DFT results

Within r2SCAN+rVV10, YBi$_2$Cu$_2$O$_4$Se$_2$ (I4/mmm) is found to have an average vibrational frequency of the yttrium atoms of 180 cm-1, an average vibrational frequency of the bismuth atoms of 112 cm-1, an average vibrational frequency of the copper atoms of 125 cm-1, an average vibrational frequency of the oxygen atoms of 393 cm-1 and an average vibrational frequency of the selenium atoms of 139 cm-1.